At the optB88-vdW on rev-vdW-DF2 geometries level, an ordered monolayer of the alcohol C8H18O (R-OH → RO* + ½ H2, R = octyl) on bare Ru(0001) (4.54 molecules per nm², 2 per cell) (remark: not checked against measurements; noisy by about 0.05 eV) shows a bare-surface work function Φ0 of 5.32 eV.

According to HSE, ruthenium in an interstitial position (Ru_i) in Si (ground-state structure at each charge state q) has a thermodynamic transition level ε(0/-1) relative to the valence band maximum at a hydrostatic volumetric strain of -1.5% of 1.105 eV and a thermodynamic transition level ε(0/-1) relative to the valence band maximum at a hydrostatic volumetric strain of +1.5% of 1.159 eV.

At the LAK on r²SCAN geometries level, an O atom (bonded to 1 In, 1 Ga and 2 Zn; 3.23 Å from the defect) at interstitial H (charge -1; as H on metal; nearest metals Ga at 1.6 Å, Zn at 1.8 Å, Zn at 2.9 Å, Ga at 3.1 Å and Zn at 3.5 Å) in amorphous InGaZnO4 (remark: such values missed their lab check; a learned potential made the glass; usually not the lowest form at this charge; includes a lasting rearrangement of the glass) shows a ¹⁷O quadrupole coupling constant (C_Q) of -2.78 MHz.

At the transition-state theory on optB88-vdW//r²SCAN+rVV10 level, B2H6 adsorbed on amorphous SiO2 with 4.1×10¹⁴ OH/cm² (1.45 nm² supercell) (remark: not checked against measurements; one patch of a glass that a learned potential made; the slab has a lower form) shows an activation energy for molecular desorption from the Arrhenius equation at 250 °C of 0.41 eV, a decadic logarithm of the molecular desorption rate constant in s⁻¹ at 150 °C of 9.7, a decadic logarithm of the molecular desorption rate constant in s⁻¹ at 250 °C of 10.6, a decadic logarithm of the molecular desorption rate constant in s⁻¹ at 350 °C of 11.2 and a decadic logarithm of the molecular desorption rate constant in s⁻¹ at 450 °C of 11.7.

According to transition-state theory on optB88-vdW//r²SCAN+rVV10, tricarbonyl(trimethylenemethane)ruthenium adsorbed on a full inhibitor layer of pyridine (bound by pyridine → C5H4N* + ½ H2; 4.7 per nm²), less one molecule per cell, on bare W(110) (1.48 nm² cell) (remark: not checked against measurements; with estimated vibrations) has an activation energy for molecular desorption from the Arrhenius equation at 250 °C of 0.64 eV, a decadic logarithm of the molecular desorption rate constant in s⁻¹ at 150 °C of 9.9, a decadic logarithm of the molecular desorption rate constant in s⁻¹ at 250 °C of 11.4 and a decadic logarithm of the molecular desorption rate constant in s⁻¹ at 350 °C of 12.3.

According to DD-PBE0 on HSE06 geometries, a nitrogen–hydrogen defect pair (N_i–H_i) in baddeleyite-type HfO2 (q = -1, S = 1/2, approximately C1 symmetry) (remark: this charge is never the stable one) has a sum of H atomic spin populations of 0.02 electrons, a sum of Hf atomic spin populations of 0.02 electrons, a sum of N atomic spin populations of 0.55 electrons and a sum of O atomic spin populations of 0.41 electrons.

At the transition-state theory on RPBE//r²SCAN+rVV10 level, the etch step *Mo + *Cl → MoCl(g) (the Mo is an adatom, and takes Cl from the terrace) on Mo(110) with 0.9 Cl/nm² on the terrace (1.12 nm² surface cell) (remark: not checked against measurements; a higher saddle may lie on the way; the products lie above the transition state) shows a log10(k/s⁻¹) for barrier crossing at 25 °C of 3.3, a log10(k/s⁻¹) for barrier crossing at 250 °C of 7.4 and a log10(k/s⁻¹) for barrier crossing at 600 °C of 9.6.